Computed values

Crystal & Case & Theory & Remark & ¹⁷O quadrupole coupling constant (C_Q) [MHz] \\
\hline
amorphous InGaZnO4 of low density (5.53 g/cm³) & O atom (bonded to 1 Ga and 2 Zn; 2.78 Å from the defect) at interstitial H (charge -1; as H on metal; nearest metals In at 1.7 Å, Ga at 2.9 Å, In at 2.9 Å, Ga at 3.4 Å and Ga at 3.5 Å) & LAK on r2SCAN geometries & such values missed their lab check; a learned potential made the glass; usually not the lowest form at this charge; includes a lasting rearrangement of the glass & 5.56 \\